DFT results

Calculations on C substituting for O together with added H near the amorphous SiO2/amorphous InGaZnO4 interface (structural model 2) (1.7 Å into the a-SiO2 from interface 1) with HSE06 (remark: one site in one model; not checked against measurements) yield a detachment energy of hydrogen as a free atom, with the charge state staying at +1 of 4.05 eV, a detachment energy of hydrogen as a free atom, with the charge state staying at 0 of 4.58 eV, an energy gain on capture of a free H atom (positive if bound), Fermi level at the centre of the a-InGaZnO4 gap of 3.54 eV and a binding energy Eb referenced to an isolated H atom, positive for a bound state, for the Fermi level at the conduction band minimum of amorphous InGaZnO4 of 4.05 eV.